Computed values

- 4H-SiC [P63mc], interstitial Pt, 4H polytype, charge 0: DFT (r2SCAN) Bader charge of Si (one atom 3.2 Å from the defect's centre) 2.71 e, Bader charge of Si (one atom 3.5 Å from the defect's centre) 2.76 e, Bader charge of C (one atom 3.8 Å from the defect's centre) -2.76 e